Simulation summary

PBEsol on HSE06 geometries predicts that a pair made of Hf-site Mg and O-site F in o-hafnium(IV) oxide (Pca21) (charge 0, spin 1/2, on the O site with 3 Hf at a mean 2.10 Å, about C1 symmetry, nucleus: O with 3 Hf at 2.02 to 2.21 Å, 2.6 Å from the atom with the most spin) (remark: this charge is never the stable one; the electron may be partly the host's own) has an isotropic ¹⁷O hyperfine coupling a of -9.14 MHz, an axial ¹⁷O hyperfine coupling b (A∥ = a + 2b) of -16.7 MHz, a quadrupole coupling eQVzz/h of ¹⁷O of 1.73 MHz and a net spin on the atom (in its Voronoi cell) of 0.105 electrons.

PBEsol on HSE06 geometries predicts that a pair made of O-site F and O-site F in sapphire (aluminum(III) oxide) (charge +1, spin 1/2, about C2 symmetry, nucleus: O with 4 Al at 1.86 to 1.99 Å, 1.99 Å from the atom with the most spin) (remark: this charge is never the stable one) has an isotropic ¹⁷O hyperfine coupling a of -161 MHz, an axial ¹⁷O hyperfine coupling b (A∥ = a + 2b) of -11.8 MHz, a quadrupole coupling eQVzz/h of ¹⁷O of 2.10 MHz and a net spin on the atom (in its Voronoi cell) of 0.095 electrons.